DFT results

1. pre-reactive complex for the protonolysis reaction InF₃ + HBr → InBrF₂ + HF in the gas phase, total electron spin 0: ωB97X-D3(BJ) entropy relative to the separated reactants at 298 K and 1 bar -113.2 J/(mol K), q_Hirshfeld (first reactant fragment) -0.27 e